At the HSE06 level, an O atom (bonded to 3 Al at 1.71 to 1.87 Å; 1.8 Å from the defect's centre; 1.5 Å into the amorphous Al2O3 from the interface) at an O vacancy with added 2 H (charge 0; 2.2 Å into the amorphous Al2O3 from the interface) in a stack of bilayer of a-Al₂O₃ on top of a-SiO₂ (remark: one small model of the interface) shows a q_O (IAO, ground state) of -0.92 e.